Simulation summary

La-Ir-Pd compound La6Ir4Pd (space group I-42m, tetragonal), 193Ir Mössbauer spectrum by r2SCAN => quadrupole splitting (Ir) -2.85 mm/s, field gradient Vzz (Ir) -18.0 ×10²¹ V/m², field gradient's asymmetry (Ir) 0.40
Rh-Ir-Sn compound Rh3IrSn4 (space group Pm, monoclinic), 193Ir Mössbauer spectrum by r2SCAN => quadrupole splitting (Ir) -3.94 mm/s, field gradient Vzz (Ir) -25.5 ×10²¹ V/m², field gradient's asymmetry (Ir) 0.15